| formula | symmetry | method | B_0 [GPa] |
|---|---|---|---|
| La12PdAuIn4 | P-62m | DFT (PBEsol) | 43 |
| monoclinic ordered MoS0.6Se1.4 | Cm | rVV10 | 51 |
| triclinic In6 S3 Se1 Te4 | P1 | PET-OMat-S (machine-learned potential) | 33 |
| tetragonal In1 Pd7 Sb2 | I4/mmm | DFT (PBEsol) | 152 |
| rhombohedral Ag3 Bi1 Ca4 | R-3m | DFT (PBEsol) | 41 |
| monoclinic Mo2 N6 Ti1 Zr3 | C2/m | DFT (PBEsol) | 273 |
| orthorhombic Bi1 In2 O8 Sb1 | Immm | SevenNet-0 (machine-learned potential) | 137 |
| trigonal N1 Ti1 V1 | P3m1 | r2SCAN meta-GGA | 228 |
| tetragonal As1 Bi1 Ga2 | I-42d | PET-OMat-S (machine-learned potential) | 44 |
| orthorhombic Co1 Rh1 Sc1 Sn1 | Pmmm | MACE-MPA-0 (machine-learned potential) | 124 |
| Ir6NiGa5 | Immm | DFT (PBEsol) | 254 |
| tetragonal Fe4 Ni1 Pt4 | I4/mmm | MACE-MPA-0 (machine-learned potential) | 194 |
| rhombohedral F6 In1 Zn1 | R-3 | SevenNet-0 (machine-learned potential) | 11 |
| monoclinic Al2 Ga2 In1 Sb5 | Cm | PET-OMAD-S (machine-learned potential) | 48 |
| orthorhombic Au2 Co1 La5 | Pbam | DFT (PBEsol) | 54 |
| orthorhombic Ca2 Ir1 Pt1 Sn4 | Amm2 | r2SCAN meta-GGA | 77 |